Computed values

1. tetragonal TiMoFe2 (P4/mmm), (110) surface plane, 8.3 Å film: DFT-PBE specific surface energy 2.38 J m-2